Simulation summary

r2SCAN gives Ba3Co10O17 (R-3m) (remark: the magnetic order is undecided) a net spin moment of 0.13 μ_B/atom. r2SCANh gives BiIn8Ga16Al7O48 (C2) a net spin moment of 0.00 μ_B/atom.